| Crystal | Space group | Case | Functional | Remark | Result |
|---|---|---|---|---|---|
| elemental silicon | - | Si self-interstitial, charge -1, spin 1/2, about C2v symmetry, nucleus: Si with 4 Si at 2.35 to 2.37 Å, 2.95 Å from the atom with the most spin, mean of 4 alike | DD-PBE0 on HSE06 geometries | probably depends on the cell's size; sensitive to the k-mesh | atomic spin population (Voronoi partitioning) 0.028 electrons |
| polar orthorhombic hafnium(IV) oxide | Pca2_1, no. 29 | defect pair of the O vacancy and a substitutional N impurity at the O site, charge 0, spin 1/2, on the O site with 3 Hf at a mean 2.10 Å and the O site with 4 Hf at a mean 2.18 Å, about C1 symmetry, nucleus: Hf with 6 O at 2.06 to 2.26 Å and 1 N at 2.14 Å, 6.39 Å from the atom with the most spin | DFT-HSE06 | the electron may be partly the host's own | atomic spin population (Voronoi partitioning) 0.010 electrons; s-projected spin magnetization within the atom's PAW sphere 0.001 electrons; atomic p spin population ρp (PAW sphere) 0.001 electrons; atomic d spin population ρd (PAW sphere) 0.008 electrons |
| 4H-carborundum | P6_3mc, no. 186 | defect pair of the Si vacancy and a substitutional O impurity at the C site, 4H polytype, charge 0, spin 1, on the hexagonal site of C and the quasi-cubic site of Si, about Cs symmetry, nucleus: Si with 4 C at 1.82 to 1.92 Å, 3.67 Å from the atom with the most spin | PBEsol on HSE06 geometries | - | atomic spin population (Voronoi partitioning) 0.006 electrons |
| beta-Si3N4 | P63/m | B on Si's site next to C on N's site, charge -1, spin 1/2, on the N site with 3 Si at a mean 1.73 Å, about Cs symmetry, nucleus: Si with 4 N at 1.71 to 1.75 Å, 4.1 Å from the atom with the most spin, mean of 2 alike | r2SCAN on HSE06 geometries | - | atomic spin population (Voronoi partitioning) 0.002 electrons |
| low quartz (silicon(IV) oxide) | - | defect pair of a substitutional B impurity at the Si site and a substitutional As impurity at the Si site, charge +1, spin 1/2, about C1 symmetry, nucleus: Si with 4 O at 1.59 to 1.70 Å, 1.7 Å from the atom with the most spin | r2SCAN on HSE06 geometries | HSE06, which gave the structure, may spread the hole too far | atomic spin population (Voronoi partitioning) -0.006 electrons |
| gallium monophosphide | - | Ga vacancy, charge 0, spin 3/2, about Td symmetry, nucleus: Ga with 4 P at 2.36 to 2.38 Å, 2.36 Å from the atom with the most spin, mean of 12 alike | DFT-HSE06 | - | atomic spin population (Voronoi partitioning) 0.015 electrons; s-projected spin magnetization within the atom's PAW sphere -0.002 electrons; atomic p spin population ρp (PAW sphere) 0.005 electrons; atomic d spin population ρd (PAW sphere) 0.009 electrons |
| indium monophosphide | - | In vacancy, charge -2, spin 1/2, about C3v symmetry, nucleus: In with 4 P at 2.53 to 2.60 Å, 6.37 Å from the atom with the most spin, mean of 3 alike | DFT-HSE06 | - | atomic spin population (Voronoi partitioning) 0.005 electrons; s-projected spin magnetization within the atom's PAW sphere 0.001 electrons; atomic p spin population ρp (PAW sphere) 0.005 electrons |
| zinc-blende SiGe | F-43m | N on Si's site, an ordered alloy, charge 0, spin 1/2, about Td symmetry, nucleus: Ge with 4 Si at 2.40 to 2.43 Å, 4.1 Å from the atom with the most spin, mean of 12 alike | PBEsol on HSE06 geometries | - | atomic spin population (Voronoi partitioning) 0.012 electrons |